Computed values

We ran r²SCAN on tetragonal ZrVGe (zirconium vanadium germanide) [I4/mmm] and found that its calculated band gap is 0.00 eV.

We ran r2SCAN+rVV10 with HSE06 band edges on a La4Ti3O12(0001)/MgF2(101) junction, coincidence cell 2 and found that its valence offset (film less substrate) is 3.87 eV and its conduction offset (film less substrate) is -1.26 eV.

When ZrN(100) on Lu2Si2O7(010), coincidence cell 2 is calculated with r2SCAN+rVV10, the shortest distance across is 2.26 Å and the interface dipole is 0.874 eV.

We ran r2SCAN+rVV10 on SmRh(111) on YOF(0001) (remark: this method failed a lab check: work of separation) and found that its work of separation is 0.774 J/m².

We ran r2SCAN+rVV10 on Al(111) on RbHoO2(10-14) and found that its shortest distance across is 1.82 Å and its interface dipole is 3.14 eV.

We ran r2SCAN+rVV10 with HSE06 band edges on monolayer BN stacked on monolayer MoSTe (remark: this method failed a lab check: barrier for holes) and found that its hole barrier from the lower sheet into the upper is 2.01 eV.

When Cu2GeSe3(010) on tetragonal BaTiO3(110) is calculated with r2SCAN+rVV10, the work of separation is 1.10 J/m², the shortest distance across is 1.82 Å and the interface dipole is 1.49 eV.

When monolayer GaTe on Y(0001) is calculated with r2SCAN+rVV10 with HSE06 band edges (remark: the sheet didn't stay whole; this method failed a lab check: a barrier's change between two contacts, against spectra), the electron barrier is 1.01 eV and the hole barrier is 1.12 eV.